Simulation summary

crystal & space group & case & functional & remark & result \\
\hline
HfZrO$_4$ (HZO) & Pc, #7 & Au$_{Hf}$ center, total spin moment of 0 μB in the -1 charge state and 1 μB in the -2 charge state & HISS & such values missed their lab check & emission width at 0 K (electron capture at charge -1) 0.69 eV \\
β-Si$_3$N$_4$(0001) with surface group densities of 6.0 nm⁻² for NH$_2$ and 6.0 nm⁻² for NH & - & etch step (*N)2(*NH)Si(OCH3) + HCl(g) → (*N)2(*NH)SiCl + CH3OH(g) (HCl replacing OCH3), computational cell spanning 1.50 nm² in the surface plane & r2SCAN+rVV10 & - & length of the new Si-Cl bond in the product 2.10 Å \\